## CrB-type manganese monoboride, manganese-site beryllium (BeMn), 1-in-12 replacement
DFT (r2SCAN) results
density of states within about 0.4 eV of the Fermi level: 0.358 states/eV per atom
spin polarisation near the Fermi level: 0.97 %
net spin moment of the cell: 22.68 μB
largest spin moment on one atom: 2.313 μB

## MoTa₇ (Pmmm, no. 47), neutral molybdenum on the tantalum site (MoTa) (site 4 of 5), 32 atoms per supercell
r²SCAN+D3(BJ)-ATM results
density of states within about 0.4 eV of the Fermi level: 1.074 states/eV per atom

## BaZn2AlGa4 (Immm)
DFT-PBEsol results
density of states within about 0.4 eV of the Fermi level: 0.284 states/eV per atom

## WMoSi2 (P4mm)
DFT (r2SCAN) results
density of states within about 0.4 eV of the Fermi level: 0.307 states/eV per atom

## Ni₂PtRh₃Co₂ (Cm, no. 8)
DFT (r2SCAN) results
density of states within about 0.4 eV of the Fermi level: 0.972 states/eV per atom
spin polarisation near the Fermi level: -51.73 %
largest spin moment on one atom: 2.217 μB
energy of mixing from Co5PtNi2 and Rh5PtNi2 in the Cm structure: -13.26 meV/atom

## Al₂Pd₃Y (P6₃/mmc, no. 194), neutral vacancy on the palladium sublattice (VPd) (4-fold site), 36 atoms per supercell
hybrid DFT (HSE06) results
density of states within about 0.4 eV of the Fermi level: 0.380 states/eV per atom

## Ga₃ZnY₂ (P3m1, no. 156), neutral vacancy on the gallium sublattice (VGa) (site 1 of 3), 24 atoms per supercell
DFT-PBEsol results
remark: doubtful: it relaxed to a cell whose proportions differ from the given one's by over 8%
density of states within about 0.4 eV of the Fermi level: 0.477 states/eV per atom

## Rh₂MnTi₃ (P4/mmm, no. 123), titanium-site molybdenum (MoTi) (14-fold site), 1-in-12 replacement
r²SCAN+SOC results
density of states within about 0.4 eV of the Fermi level: 0.807 states/eV per atom

## Zr3TiN (R-3m), C substituting for N, 1 in 7
DFT (LDA) results
density of states within about 0.4 eV of the Fermi level: 0.969 states/eV per atom

## IrTa (Pmma, no. 51), (001) surface, slab thickness = 9.6 Å
DFT-PBEsol results
density of states within about 0.4 eV of the Fermi level: 0.846 states/eV per atom

## ordered Na₀.₅Li₀.₅RuO₂ (Fdd2, no. 43)
DFT-PBEsol results
density of states within about 0.4 eV of the Fermi level: 0.509 states/eV per atom
energy of mixing from LiRuO2 and NaRuO2 in the Pnnm structure: 5.408 meV/atom

## Zn₂AuY₃ (P4/mmm, no. 123), neutral vacancy on the zinc sublattice (VZn), 24 atoms per supercell
DFT-PBEsol results
density of states within about 0.4 eV of the Fermi level: 0.838 states/eV per atom

## Cu₂AuSiS₄ (I4̄2m, no. 121), neutral vacancy on the silicon sublattice (VSi), 32 atoms per supercell
DFT-PBEsol results
remark: doubtful: the average over energy may be far from the value at the Fermi level itself, and can even change the other way
density of states within about 0.4 eV of the Fermi level: 0.569 states/eV per atom

## GdFeO3-type lanthanum titanium trioxide, titanium-site bismuth (BiTi), 1-in-8 replacement
DFT (LDA) results
density of states within about 0.4 eV of the Fermi level: 0.484 states/eV per atom

## Sn₃Pt₂ (P6₃/mmc, no. 194), tin-site cadmium (CdSn) (10-fold site), Cd doping level: 4.17%
hybrid DFT (HSE06) results
density of states within about 0.4 eV of the Fermi level: 0.266 states/eV per atom

## WUC₂ (Pnma, no. 62), tungsten-site rhenium (ReW), Re doping level: 25%
OFR2 results
density of states within about 0.4 eV of the Fermi level: 1.066 states/eV per atom

## Sc₃Si₅ (P31m, no. 157), neutral vacancy on the silicon sublattice (VSi) (3-fold site), 24 atoms per supercell
DFT (r2SCAN) results
density of states within about 0.4 eV of the Fermi level: 0.364 states/eV per atom

## Al₈Zr₃Y (P3m1, no. 156), zirconium-site sodium (NaZr) (next to 12 Al, 3 Y and 1 Zr), 1-in-9 replacement
DFT (r2SCAN) results
density of states within about 0.4 eV of the Fermi level: 0.342 states/eV per atom

## Nb2MoReSe8 (Pmm2), neutral Re-on-Se antisite (site 2 of 4), 24-atom cell
rVV10 results
density of states within about 0.4 eV of the Fermi level: 0.424 states/eV per atom

## In3S4 (P-1)
optB88-vdW results
density of states within about 0.4 eV of the Fermi level: 0.201 states/eV per atom

## NaCl-type neptunium monoantimonide, antimony-site tin (SnSb), 1-in-16 replacement
DFT (r2SCAN) results
remark: doubtful: the run may have ended in a false, metastable or unconverged electronic or spin state
density of states within about 0.4 eV of the Fermi level: 1.530 states/eV per atom
spin polarisation near the Fermi level: 89.81 %
net spin moment of the cell: 62.01 μB
largest spin moment on one atom: 3.784 μB

## TiCuGe (I4/mmm, no. 139), germanium-site gallium (GaGe), 1-in-18 replacement
DFT-PBEsol results
density of states within about 0.4 eV of the Fermi level: 0.453 states/eV per atom

## NiCo2O4 (I41/amd)
DFT-PBEsol results
density of states within about 0.4 eV of the Fermi level: 0.619 states/eV per atom
spin polarisation near the Fermi level: -55.27 %
largest spin moment on one atom: 1.211 μB

## Rh₅NiMg₅P (C2/m, no. 12), close dopant pair
r²SCAN+rVV10 results
density of states within about 0.4 eV of the Fermi level: 0.297 states/eV per atom
interaction energy of the pair (negative for attraction): 0.096 eV

## Bi₄ScZr₃Cd₄ (I4̄2m, no. 121)
DFT (r2SCAN) results
density of states within about 0.4 eV of the Fermi level: 0.517 states/eV per atom
energy of mixing from CdScBi and CdZrBi in the P4/nmm structure: 17.77 meV/atom

## Cu₆NiPt₅ (Immm, no. 71), neutral vacancy on the copper sublattice (VCu) (next to 4 Cu, 1 Ni and 7 Pt), 36 atoms per supercell
DFT (r2SCAN) results
density of states within about 0.4 eV of the Fermi level: 0.858 states/eV per atom
spin polarisation near the Fermi level: -19.59 %
net spin moment of the cell: 3.675 μB
largest spin moment on one atom: 0.996 μB

## Mo₃TaS₇Te (P3m1, no. 156), neutral interstitial tantalum (Taᵢ), 36 atoms per supercell
hybrid DFT (HSE06) results
density of states within about 0.4 eV of the Fermi level: 0.168 states/eV per atom

## Co2AuS4 (I41/amd), neutral S vacancy, 28-atom cell
DFT (r2SCAN) results
density of states within about 0.4 eV of the Fermi level: 0.393 states/eV per atom

## HfNi4P2 (P42/mnm)
DFT (r2SCAN) results
density of states within about 0.4 eV of the Fermi level: 0.646 states/eV per atom

## Co₉B₂Ge₄ (I4̄2m, no. 121), neutral vacancy on the boron sublattice (VB), 30 atoms per supercell
DFT (r2SCAN) results
density of states within about 0.4 eV of the Fermi level: 0.646 states/eV per atom
spin polarisation near the Fermi level: -41.29 %
net spin moment of the cell: 17.36 μB
largest spin moment on one atom: 1.355 μB

## Ag₃Ca₄Ge (R3̄m, no. 166), germanium-site silicon (SiGe), 1-in-4 replacement
hybrid DFT (HSE06) results
density of states within about 0.4 eV of the Fermi level: 0.370 states/eV per atom

## AlCo₂FeC (P2/m, no. 10), iron-site manganese (MnFe), 1-in-6 replacement
r²SCAN+rVV10 results
density of states within about 0.4 eV of the Fermi level: 0.592 states/eV per atom
spin polarisation near the Fermi level: -29.92 %
net spin moment of the cell: 23.76 μB
largest spin moment on one atom: 2.311 μB